Calculated properties

1. Zr2S3Se in C2/m: r2SCAN+rVV10 calculated smallest direct gap 1.070 eV
2. In2SiS2Se in P-1, nanosheet, 1L nanosheet: r2SCAN+rVV10 calculated smallest direct gap 2.411 eV